| Compound | Symmetry | Case | Method | Optical dielectric constant | lab value |
|---|---|---|---|---|---|
| γ-copper(I) bromide | F4̄3m, no. 216 | single point on the r2SCAN geometry | r2SCAN with independent particles and G0W0's gap | 4.68 | electronic permittivity 4.4 |
| indium(I) iodide (InI) | Cmcm, no. 63 | - | r2SCAN+D3 | 8.89 | electronic permittivity 7.7 |